dissociation step H2(a) → 2 H(a) over Mo(110) with an adlayer of 1.8 CH2CHCH2 per nm², cell cross-section 1.12 nm^2 by optB88-vdW//rev-vdW-DF2 (remark: the same calculation in rev-vdW-DF2 missed its lab check on clean surfaces' barriers) → transition-state energy relative to the adsorbed reactant 0.05 eV, reverse activation energy relative to the separately adsorbed products 1.15 eV, apparent activation energy relative to the gas-phase reactant -0.28 eV, coverage-induced shift of the transition-state energy from its clean-surface value, both relative to the gas phase -0.02 eV
the reaction CH2CHCCH2O* → CHCHCCH2O* + H* on Ru(10-15) by rev-vdW-DF2 (remark: this method missed its lab check) → transition-state energy relative to the adsorbed reactant 0.24 eV